compound; case; functional; remark; E_seg relative to a substitutional site in bulk RuAl (negative if bound) [eV]
substitutional Ni on Al sites at the RuAl(110)/TiN(111) interface (Ti-terminated TiN); most open Al site, solute density 1/1.64 nm⁻², coincidence cell 13:21, twist 11.3°, ε(TiN) = 1.7%, -1.2%; r2SCAN meta-GGA; "not checked against measurements; an idealized interface, with no sites tried inside the TiN"; -0.31
Al_Ru substitutional defect at the Σ7 (321)[1̄11] symmetric tilt GB in RuAl (CsCl type); in place of an ruthenium atom 2.1 Å from the boundary plane, one antisite atom per 1.00 nm²; r2SCAN meta-GGA; not checked against measurements; -0.36